Within PBEsol ΔSCF on r2SCAN+rVV10 geometries, a V atom (in C9H22O4V; bonded to 4 O, and to O of the surface) of the adsorbed product of the step O-H* + VO(OiPr)3 → O-V(OH)(OiPr)3* on α-cristobalite SiO2(101) with 4.9 single silanols per nm² (coverage 0.61 per nm²) (remark: not checked against measurements; the product may have lower forms; less sure for a transition metal in a compound) is found to have a core-level V 2p3/2 binding-energy shift (relative to V bonded to 4 O in gaseous VO(OiPr)3) of 0.80 eV.